{"compound": "NpCl3", "space_group": "P63/m", "method": "PBEsol", "maximum local spin moment [μ_B]": 3.699}
{"compound": "MgNi2O4", "space_group": "#88", "system": "AFM, alternating (110) planes", "method": "LDA", "maximum local spin moment [μ_B]": 0.710}
{"compound": "InFe5S8", "space_group": "C2/m", "method": "HSE06", "remark": "doubtful", "maximum local spin moment [μ_B]": 1.210}
{"compound": "CdFe2O4", "space_group": "#74", "method": "r2SCAN+rVV10", "maximum local spin moment [μ_B]": 3.928}